First-principles data

Crystal; Symmetry; Functional; Volume [Å3/atom]
orthorhombic Ca3P3N7; C2221, orthorhombic; r²SCAN; 12.5
cubic CrRuRhSb; F-43m, cubic; r²SCAN; 15.2
orthorhombic Na2GeN2; Ibam, orthorhombic; HSE06; 13.8
orthorhombic Li4Y3Al7; Immm, orthorhombic; GGA-PBE; 19.4